First-principles data

H_i defect in amorphous In-Sn oxide, cation ratio In:Sn = 5:1, model 1 (155 atoms/cell) | HSE06 (relaxed in HSE06) (remark: a learned potential made the glass; the activation energy is too high, to judge by measurements on In-Ga-Zn oxides) | minimax barrier for long-range diffusion starting at the lowest-energy site, charge state +1 1.40 eV
zirconium grain-boundary diffusion along the CSL Σ5 (310)[001] symmetric tilt boundary in face-centred cubic copper | r2SCAN (remark: this method missed its lab check) | segregation energy from the Cu lattice interior, most stable bulk site as reference (negative = stable segregation) -1.71 eV
MoF6 adsorbed on bare bixbyite-structured In2O3(111), non-dissociative adsorption, θ = 0.56 nm⁻² | r2SCAN+rVV10 (remark: partly dissociated, with a bond stretched by over 18%; at best metastable, as a reacted form is lower in r2SCAN+rVV10; a bond of the surface opens) | shortest adsorbate–surface F–In distance 2.12 Å | shortest adsorbate–surface Mo–O distance 1.82 Å | largest adsorption-induced change in Mo-F bond length 0.349 Å
unsupported 6-cation-layer Hf0.5Zr0.5O2 (100) slab cleaved from the centrosymmetric orthorhombic Pbcn phase, planes indexed in a 4.9 × 5.7 × 5.2 Å lattice, alternating hafnium and zirconium planes, NH replacing oxygen at 1 site(s) per 30 Å² on each face | r2SCAN+rVV10 (remark: not checked against measurements; it may have no barrier to the lower form; only metastable) | ⟨M–N⟩ bond length of 4-coordinated surface N atoms 2.17 Å | average Bader charge of 4-fold coordinated surface N -1.73 e | ⟨M–O⟩ bond length of 2-coordinated surface O atoms 2.00 Å | average Bader charge of 2-fold coordinated surface O -1.25 e | ⟨M–O⟩ bond length of 3-coordinated surface O atoms 2.13 Å | average Bader charge of 3-fold coordinated surface O -1.35 e